Computed values

| formula | symmetry | case | theory | remark | result | measured |
|---|---|---|---|---|---|---|
| Sc2C | P-3m1 | Mg_Sc defect, substituted fraction x = 1/18 | r2SCAN | - | density of states within about 0.4 eV of the Fermi level 0.671 states/eV per atom | - |
| W4TaTi | Cmmm | - | PBEsol | - | bulk modulus 257 GPa | - |
| Cu2LaMgSi2 | C2/m | Pt_Cu defect, substituted fraction x = 1/8 | SOGGA11 | - | density of states within about 0.4 eV of the Fermi level 0.380 states/eV per atom | - |
| Ga3InSe3S | - | Si_Ga defect (next to 1 In, 1 S and 2 Se) in a sheet, substituted fraction x = 1/12 | HSE06 | - | calculated widest gap near the Fermi level 2.401 eV; calculated gap between filled and empty levels 0.000 eV | - |
| InCdLiTeSe2 | P1 | - | HSE06 | - | bulk modulus 33 GPa | - |
| ZnPdZrMg | F-43m | (1 1 0) facet, 18.3 Å thin film | HISS | - | density of states within about 0.2 eV of the Fermi level 0.383 states/eV per atom | - |
| CoLaN3 | C2/m | V_Co⁰ defect, supercell size: 30 atoms | PBEsol | - | net spin moment of the cell 1 μB; largest spin moment on one atom 0.742 μB | - |
| CaRbF3 | P4/mbm | - | SCAN+rVV10 | doubtful: it includes the strain energy of another functional's geometry | formation energy -3.77 eV/atom | - |
| In5AsSb4 | I-4 | (1 0 0) facet, 10.2 Å thin film | r2SCAN | doubtful: the cells may differ in a second way, such as a distortion that only some of them made, so their differences needn't come from the stated change | surface energy 0.62 J/m2 | - |
| hexagonal GaTe | - | Na_Te defect, substituted fraction x = 1/16 | rVV10 | - | substitution energy 1.17 eV | - |
| Sn4GeSe10 | C2/m | two-dimensional crystal, 2-layer slab | HSE06+D3 | - | ionization potential 6.43 eV | - |
| LaYNiCu | Amm2 | (110) surface, 8.5 Å film | PBEsol | - | density of states within about 0.2 eV of the Fermi level 1.063 states/eV per atom | - |
| Y2S2Se | Immm | - | r2SCAN | - | calculated band gap 2.26 eV | - |
| NaBaAgSnS4 | I-4 | neutral Sn vacancy, 32-atom cell, from the pure elements | PET-OMat-S (machine-learned potential) | - | formation energy 5.04 eV | - |
| rocksalt PbSe | Fm-3m | - | r2SCAN | - | bulk modulus 52 GPa | bulk modulus = 48.5 GPa |
| Ba8AuIn2 | C2/m | (001) surface, 22.7 Å film | HSE06 | doubtful: the cells may differ in a second way, such as a distortion that only some of them made, so their differences needn't come from the stated change | work function 2.13 eV | - |